DFT results

At the r2SCAN level, HfNbRh6 (P4/mmm) shows an absorptive part of the interband relative permittivity at 0.5 eV of 34, an absorptive part of the interband relative permittivity at 0.75 eV of 36, an absorptive part of the interband relative permittivity at 1 eV of 48, an absorptive part of the interband relative permittivity at 1.25 eV of 37, an absorptive part of the interband relative permittivity at 1.5 eV of 38 and an absorptive part of the interband relative permittivity at 2 eV of 35.